{"compound": "molybdenum (Mo)", "space_group": "Im3̄m, no. 229", "system": "Al_Mo–P_Mo defect pair, 108-site supercell, 3.23 Å apart, on lattice sites 3.15 Å apart, sharing 4 host neighbours", "method": "RPBE on rescaled r²SCAN geometries", "remark": "the same calculation in r2SCAN missed its lab check on indium's pairs in Cu and Ag", "binding energy (positive if they attract) [eV]": -0.134}
{"compound": "Ru (ruthenium metal)", "space_group": "P63/mmc", "system": "interstitial carbon paired with off-centre substitutional chlorine on the ruthenium site, 96-atom host supercell", "method": "r2SCAN meta-GGA", "remark": "not checked against measurements; may include binding to the vacancy beside Cl; the interaction reaches far, so further shells and periodic images may matter", "binding energy (of the most stable configuration found, positive if they attract) [eV]": 0.575}